Simulation summary

compound  case  functional  remark  result
the (411) twin boundary in rutile TiO2  -  DFT-HSE06  not checked against measurements; may depend on the cell's size; a lower structure may exist; the cut leaves faces that lie above the crystal's plain ones; the boundary is a wide layer  ideal work of separation 1.24 J m-2
isolated neutral Mg–Ca atom pair  most stable electronic state found, E = 0 for the dissociated atoms  scalar-relativistic LDA  not checked against measurements  E_int at R = 0.9 Å 101.2 eV; E_int at R = 1 Å 71.76 eV; E_int at R = 1.1 Å 50.27 eV; E_int at R = 1.2 Å 34.53 eV; E_int at R = 1.3 Å 23.88 eV; E_int at R = 1.4 Å 16.87 eV